Computed values

Within r²SCAN, the (103) surface of Sn₂Rh₂Ac (P4/nmm) is found to have a workfunction of 3.90 eV.
In experiments on GeTe (R3m), the work function is 4.8 eV (2e+20 carriers per cm³, p-type, from Al-Al2O3-GeTe junction, tunnelling). Within r2SCAN+D4, the (010) surface of GeTe (germanium telluride) (Cmcm) is found to have a workfunction of 4.52 eV.